Computed values

Ni3Li2H4 (space group I4/mmm, no. 139) | r2SCAN | mean atomic volume: 6.8 Å³ per atom